clean (010)-oriented NiSi surface (Pnma convention, b shorter than a and c), surface Ni atom (bonded to 4 Si, and to N of the adsorbate; 0.4 Å above the adsorbate-free surface's top heavy atom) beside reacted N2O (split into N2 (on Ni) and O (on Si)), adsorption density 0.89 nm⁻² by r2SCAN ΔSCF on r2SCAN+rVV10 geometries (remark: its lab check passed, but had no case like this; the thin slab distorts; the surface is metastable, as it has a lower form; other products may be lower) -> Ni 2p3/2 binding energy shift relative to the substrate peak -0.64 eV, initial-state contribution to the Ni 2p3/2 core-level shift relative to the substrate peak -0.62 eV, screening component of the substrate-referenced nickel 2p3/2 binding-energy shift -0.02 eV